With r²SCAN molecular dynamics, we obtain for the recoil ejection of MoCl from the surface of MoS2 monolayer with S partially exchanged for Cl (1.4 × 10¹⁴ cm⁻²) (15.32 eV recoil along the outward surface normal applied to MoCl as a unit, bridging ligands included, 5 Mo-S and 2 Cl-Mo surface bonds, Mo 1.77 Å beneath the topmost atom, 1.40 nm² supercell, T = 0 K, single MD trajectory) a maximum displacement magnitude among slab atoms when the MoCl has just cleared the surface of 2.65 Å.